Simulation summary

PdNb2S6 (C2/m, #12) by mBEEF → density of states within about 0.4 eV of the Fermi level 0.114 states/eV per atom
Cu3AsS4 (P-43m, #215) by PBEsol+D3(BJ) → density of states within about 0.4 eV of the Fermi level 0.382 states/eV per atom
MoSi2-type Ti2Pd (I4/mmm), Na substituting for Ti, 1 in 18 by HSE06 hybrid DFT → density of states within about 0.4 eV of the Fermi level 0.563 states/eV per atom
KInCl3 (R3, #146) by DFT-LDA → elastic constant C13 20.39 GPa, elastic constant C33 18.97 GPa, elastic constant C44 9.18 GPa, Poisson's ratio (Hill average) 0.382
CoNi2Te2 (Ibam, #72), (0 1 0)-oriented surface, 10.4 Å film by DFT-LDA → density of states within about 0.2 eV of the Fermi level 0.786 states/eV per atom
La6GaSb2, (10-10)-oriented slab, about 15 Å thick (on the ordered crystal's own axes) by GGA-PBEsol → density of states within about 0.2 eV of the Fermi level 1.382 states/eV per atom
MgCdZnSe3 (Cm, #8), Cu_Zn center, 1 in 6 by HISS → calculated widest gap near the Fermi level 1.479 eV, calculated gap between filled and empty levels 1.117 eV, net spin moment of the cell 1 μB, largest spin moment on one atom 0.529 μB
RbO8 (P4/mmm, #123) by HSEsol → density of states within about 0.4 eV of the Fermi level 0.292 states/eV per atom
ordered Sn0.125Si0.875 (P21/m, #11), neutral Va_Si center (site 6 of 7), 32-atom cell, Si-rich by DFT-LDA (remark: doubtful: it includes the strain energy of another functional's geometry) → formation energy 2.98 eV
SrRuGa (P4/nmm), (101) surface, 7.5 Å film by optB88-vdW → work function 3.83 eV
ordered AlP0.4Sb0.6 (Imm2, #44), (1 0 0)-oriented surface, 8.3 Å film by vdW-DF3-opt2 (remark: doubtful: it includes the strain energy of another functional's geometry) → surface energy 0.75 J/m2
As5P3 (P1, #1) by rVV10 → shear modulus (Hill average) 15.83 GPa, Young's modulus (Hill average) 40.77 GPa, highest zone-centre vibration of the computed cell 341.1 cm⁻¹, energy of mixing from P and As in the Cmce structure 35.49 meV/atom, Poisson's ratio (Hill average) 0.288
ordered CaAuP0.5Sb0.5 (P3m1, #156), neutral Va_Ca center (site 1 of 2), 24-atom cell by SCAN+rVV10 (remark: doubtful) → density of states within about 0.4 eV of the Fermi level 0.262 states/eV per atom
La2RhSe (R-3m, #166) by GGA-PBEsol → elastic constant C13 56.17 GPa, elastic constant C33 117.4 GPa, elastic constant C44 34.03 GPa, Poisson's ratio (Hill average) 0.319, longitudinal speed of sound in a polycrystal 3.978 km/s, transverse speed of sound in a polycrystal 2.052 km/s
FeAs4 (C2/m, #12), (0 0 1)-oriented surface, 13.9 Å film by HSE06 hybrid DFT → density of states within about 0.2 eV of the Fermi level 0.198 states/eV per atom
AgAu3Cu2Sn2 (Pm), neutral Au-on-Cu antisite (next to 2 Ag, 3 Au, 2 Cu and 3 Sn), 32-atom cell by r2SCAN+D3(BJ) → density of states within about 0.4 eV of the Fermi level 0.315 states/eV per atom
Bi5Sb7, (010)-oriented slab, about 13 Å thick ({11-20} on the underlying hexagonal axes), with P for the outermost Sb by GGA-PBEsol → ionization potential 4.62 eV
NiRe2O8 (P-3m1, #164), nanosheet, 1 layer by vdW-DF2 → ionization potential 7.81 eV
ordered Zr6Al0.5Ga0.5O (R-3, #148) by SevenNet-0 (machine-learned potential) → elastic constant C44 13.78 GPa, highest zone-centre vibration of the computed cell 450.0 cm⁻¹, energy of mixing from Zr6AlO and Zr6GaO in the R-3 structure -2.036 meV/atom, Poisson's ratio (Hill average) 0.439, longitudinal speed of sound in a polycrystal 4.507 km/s, transverse speed of sound in a polycrystal 1.492 km/s
BaMg2O3 (Immm, #71), (1 0 0)-oriented surface, 3.5 Å film by HISS (remark: doubtful: it includes the strain energy of another functional's geometry) → surface energy 1.19 J/m2
Ga2Si2O7 (C2/m, #12), (1 1 0)-oriented surface, 9.7 Å film by r2SCAN meta-GGA → ionization potential 8.25 eV
Si2C (I41/amd, #141), (1 1 0)-oriented surface, 6.9 Å film by GGA-PBEsol → calculated band gap 0.00 eV
Co2Al5 (P63/mmc, #194), Sn_Al center (next to 10 Al and 3 Co), 1 in 20 by GGA-PBEsol → density of states within about 0.4 eV of the Fermi level 0.291 states/eV per atom
Mg3Au (P63cm), Cu substituting for Au, 1 in 6 by r2SCAN+SOC (remark: doubtful: it includes the strain energy of another functional's geometry) → substitution energy 1.66 eV